Calculated properties

SnSi3C4 (space group P3m1), neutral Sn vacancy, (0001) biaxial strain ε = -1.5% (indexed on the ordered crystal's axes), 32 atoms per cell, elemental reference states | DFT-r2SCAN | E_form 3.61 eV
Si6C5Ge (space group P1), neutral Ge-on-C antisite defect (site 1 of 5), 24-site supercell, all Δμ = 0 relative to the elemental phases | DFT-PBE | E_form 2.74 eV
Ga2SbAs (space group Pmm2), neutral Ga vacancy (next to 1 As and 3 Sb), 24-site supercell, all Δμ = 0 relative to the elemental phases | PET-OMat-S (machine-learned potential) | E_form 2.03 eV
Cd4Hg2S3Se3 (space group P1), neutral Cd vacancy (site 4 of 4), 24-site supercell, all Δμ = 0 relative to the elemental phases | SCAN (remark: doubtful: it includes the strain energy of another functional's geometry) | E_form 3.81 eV
SnGe5N8 (space group Pm), neutral Sn self-interstitial, 28-site supercell, all Δμ = 0 relative to the elemental phases | DFT-r2SCAN | E_form 3.51 eV
ScLiSn (space group F-43m), neutral Sn vacancy, 24-site supercell, all Δμ = 0 relative to the elemental phases | DFT-PBE | E_form 3.35 eV
HfReSi (space group P31m), neutral Hf vacancy, 27-atom cell, from the pure elements | DFT-PBEsol | E_form 5.39 eV
MoPt2Si3 (space group Pmc2_1), neutral Mo vacancy, 24-site supercell, all Δμ = 0 relative to the elemental phases | DFT-PBEsol | E_form 2.50 eV
titanium monosilicide (space group Cmmm), neutral Ti vacancy, supercell of 32 atoms, under titanium-rich conditions | DFT-PBEsol | E_form 1.73 eV
Cu2InGaTe4 (space group I-4), neutral In self-interstitial, 32-site supercell, all Δμ = 0 relative to the elemental phases | PET-OMAD-S (machine-learned potential) | E_form 1.23 eV
WVS2Se2 (space group P-6m2), neutral Se vacancy, 24-site supercell, all Δμ = 0 relative to the elemental phases | PBE+D3(BJ) | E_form 2.85 eV
HgZn4S3Se2 (space group Cm), neutral Hg-on-Zn antisite defect (site 4 of 4), 30-site supercell, all Δμ = 0 relative to the elemental phases | PET-OMat-S+D3(BJ) (machine-learned potential) | E_form 1.37 eV
Sr4Bi3 (space group I-43d), neutral Sr-on-Bi antisite defect, supercell of 28 atoms, under bismuth-rich conditions | DFT-PBEsol (remark: doubtful: it includes the strain energy of another functional's geometry) | E_form 3.41 eV
TiMoSeTe3 (space group P3m1), neutral Se vacancy, 24-atom cell, from the pure elements | rev-vdW-DF2 | E_form 1.89 eV
LuScSi2O7 (space group C2), neutral Lu self-interstitial, 33-site supercell, all Δμ = 0 relative to the elemental phases | r²SCAN+rVV10 (remark: doubtful: it includes the strain energy of another functional's geometry) | E_form 3.71 eV
diamond cubic silicon (space group Fd-3m), neutral Cu interstitial, 32-site supercell, all Δμ = 0 relative to the elemental phases | SevenNet-0 (machine-learned potential) | E_form 0.69 eV